## ordered Hf2CoAs0.5P0.5 (space group Pm)
r2SCAN results
average volume per atom: 17 Å^3/atom

## C16H28N6O18P4Zn2 (space group P-1)
r2SCAN+rVV10 results
average volume per atom: 9 Å^3/atom